Crystal  System  Theory  Remark  Infrared band strength per cell, summed over the two in-plane axes [km/mol]
α-cristobalite SiO₂(101) slab bearing 4.9 single silanols (≡Si-OH) per square nanometer of surface  band of the rock of CH3 bonded to N (mixed with the antisymmetric N-C stretch of CH3 bonded to N; the 4th highest in wavenumber of 4 such; one mode per cell) at the reacting site after the step O-SiMe3* + SiH(NMe2)3 → O-SiH(NMe2)2* + SiMe3(NMe2) (earlier: SiMe3(NMe2) binds at O-H and loses NMe2 as HNMe2), A_cell = 1.6 nm²  DFT-PBEsol  not checked against measurements; the product may have lower forms; rough, from few k-points  2.2